DFT results

Within DFT-HSE06, the (100) surface of RhCu5 (Cmmm) (3.7 Å film) (remark: doubtful: it includes the strain energy of another functional's geometry) is found to have an E_surf of 1.6 J m-2.
Within r2SCAN+SOC, the (100) surface of IrB (P4/nmm) (4.3 Å film) is found to have an E_surf of 2.5 J m-2.
Within PET-OMAD-S (machine-learned potential), a (001) slab of monoclinic Pd3Se4 (C2/m) (11.1 Å thick film) is found to have an E_surf of 1.1 J m-2.
Within BLYP, the (100) surface of RuGeSi (P4/nmm) (10.2 Å film) is found to have an E_surf of 0.6 J m-2.
Within SCAN+rVV10, a (10-10) slab of γ-manganese(II) selenide (7.2 Å thick film) (remark: not the ground state; doubtful: it includes the strain energy of another functional's geometry) is found to have an E_surf of 0.5 J m-2.
A (100) slab of orthorhombic La3Ni (Pnma) (7.0 Å thick film) was studied in DFT-PBEsol, where its E_surf equals 1.0 J m-2.
A (100) slab of tetragonal ordered Ga0.2Al0.8As0.8Sb0.2 (I-4m2) (6.1 Å thick film) was studied in DFT-r2SCAN, where its E_surf equals 0.8 J m-2.
Within DFT-PBEsol, a (110) slab of tetragonal Hf2TaAu (P4/mmm) (9.5 Å thick film) is found to have an E_surf of 2.0 J m-2.
A (010) slab of monoclinic ordered Mg0.5Cd0.5Te (Cm) (4.6 Å thick film) was studied in DFT-PBEsol, where its E_surf equals 0.3 J m-2.
A (100) slab of tetragonal LaCuIrGe2 (I-4m2) (4.2 Å thick film) was studied in DFT (LDA) (remark: doubtful: it includes the strain energy of another functional's geometry), where its E_surf equals 1.3 J m-2.
Within DFT-r2SCAN, a (001) slab of monoclinic Fe8Co2Si (C2/m) (11.9 Å thick film) is found to have an E_surf of 2.9 J m-2.
Within HSE12, a (11-20) slab of rhombohedral ordered InP0.75As0.25 (R3m) (10.5 Å thick film) (remark: doubtful: it includes the strain energy of another functional's geometry) is found to have an E_surf of 0.7 J m-2.